| Compound | Symmetry | System | Method | Remark | Spin-up minus spin-down electron count in the atom's Voronoi cell [electrons] |
|---|---|---|---|---|---|
| 4H-SiC | - | Ag interstitial (Ag_i), 4H polytype, charge 0, spin 1/2, about Cs symmetry, nucleus: Ag with 5 C at 2.00 to 2.44 Å and 5 Si at 2.15 to 2.46 Å, part of the defect, 2.15 Å from the atom with the most spin | PBEsol on HSE06 geometries | this charge is never the stable one | 0.019 |
| wurtzite GaN | P6_3mc, hexagonal | Mo interstitial (Mo_i), charge +1, spin 1/2, about C3v symmetry, nucleus: Ga with 4 N at 1.93 to 1.95 Å, 3.78 Å from the atom with the most spin, mean of 3 alike | PBEsol on HSE06 geometries | - | 0.004 |
| monoclinic HfO2 | P21/c | La on Hf's site next to W on Hf's site, charge +2, spin 1/2, about C1 symmetry, nucleus: La with 7 O at 2.30 to 2.42 Å, part of the defect, 4.38 Å from the atom with the most spin | PBEsol on HSE06 geometries | - | 0.026 |
| α-Al2O3 | R-3c | C on O's site next to F on O's site, charge +1, spin 1, about C1 symmetry, nucleus: Al with 5 O at 1.82 to 2.09 Å and 1 C at 2.10 Å, 2.1 Å from the atom with the most spin | DD-PBE0 on HSE06 geometries | the ground state is unsure | 0.053 |
| monoclinic ZrO2 | - | defect pair of a substitutional Nb impurity at the Zr site and a vacant O site (Nb_Zr–Va_O), charge +2, spin 1/2, on the O site with 3 Zr at a mean 2.09 Å, about C1 symmetry, nucleus: Zr with 7 O at 2.05 to 2.28 Å, 3.4 Å from the atom with the most spin | r2SCAN on HSE06 geometries | - | 0.007 |
| α-quartz SiO2 | - | defect pair of a substitutional Hf impurity at the Si site and a substitutional Hf impurity at the Si site (Hf_Si–Hf_Si), charge -1, spin 1/2, about C1 symmetry, nucleus: Hf with 4 O at 1.95 to 1.98 Å, part of the defect and with the most spin | DD-PBE0 on HSE06 geometries | - | 0.400 |
| cubic GaAs | - | defect pair of a substitutional Se impurity at the As site and a vacant Ga site (Se_As–Va_Ga), charge -1, spin 1/2, about Cs symmetry, nucleus: Ga with 4 As at 2.43 to 2.47 Å, 2.43 Å from the atom with the most spin, mean of 2 alike | PBEsol on HSE06 geometries | probably depends on the cell's size | 0.009 |
| cubic Y2O3 | Ia-3 | Al on Y's site next to N on O's site, charge 0, spin 1/2, on the Y site with 6 O at a mean 2.28 Å, about C1 symmetry, nucleus: Y with 5 O at 2.17 to 2.36 Å and 1 N at 2.56 Å, 2.56 Å from the atom with the most spin | DD-PBE0 on HSE06 geometries | - | 0.022 |
| diamond cubic Si | - | defect pair of a substitutional In dopant and the Ni interstitial (In_Si–Ni_i), charge 0, spin 1/2, about Cs symmetry, nucleus: Si with 1 Ni at 2.27 Å and 4 Si at 2.34 to 2.45 Å, 2.27 Å from the atom with the most spin | DD-PBE0 on HSE06 geometries | - | 0.059 |
| diamond-cubic Ge | Fd-3m | Si on Ge's site next to interstitial H, at the measured lattice, charge 0, spin 1/2, about C3v symmetry, nucleus: Ge with 1 H at 1.74 Å and 3 Ge at 2.41 to 2.42 Å, with the most spin | DD-PBE0 on HSE06 geometries | this charge is never the stable one; probably depends on the cell's size | 0.100 |
| tetragonal HfSiO4 | I4_1/amd, tetragonal | defect pair of a substitutional Al impurity at the Si site and antisite Si on the Hf sublattice (Al_Si–Si_Hf), charge 0, spin 1/2, about C1 symmetry, nucleus: Al with 4 O at 1.73 to 1.87 Å, part of the defect, 1.87 Å from the atom with the most spin | r2SCAN on HSE06 geometries | a lower, rearranged state exists | -0.002 |
| rutile SnO2 | P4_2/mnm, tetragonal | substitutional Co impurity at the Sn site (Co_Sn), charge +1, spin 1, about C2v symmetry, nucleus: Sn with 6 O at 2.03 to 2.28 Å, 3.92 Å from the atom with the most spin, mean of 2 alike | PBEsol on HSE06 geometries | the ground state is unsure; another electronic state than HSE06's; not a gapped ground state in this method | -0.003 |
| HfZrO4 | Pc, monoclinic | defect pair of a substitutional Sr impurity at the Hf site and a substitutional Sr impurity at the Hf site (Sr_Hf–Sr_Hf), polar orthorhombic phase, Hf and Zr in alternate (001) planes, charge -1, spin 1/2, about C1 symmetry, nucleus: Hf with 7 O at 2.03 to 2.22 Å, 2.11 Å from the atom with the most spin | PBEsol on HSE06 geometries | this charge is never the stable one | -0.009 |
| zinc-blende InP | F-43m, cubic | substitutional Au impurity at the In site (Au_In), charge +1, spin 3/2, about Td symmetry, nucleus: Au with 4 P at 2.45 to 2.46 Å, part of the defect and with the most spin | PBEsol on HSE06 geometries | the ground state is unsure; a mean over unlike nuclei or directions; not a gapped ground state in this method | 0.386 |
| hexagonal La2O3 | P-3m1 | Hf on La's site next to a vacancy of La, charge -3, spin 1/2, about C1 symmetry, nucleus: La with 7 O at 2.38 to 2.82 Å, with the most spin | r2SCAN on HSE06 geometries | not fully relaxed; probably depends on the cell's size | 0.104 |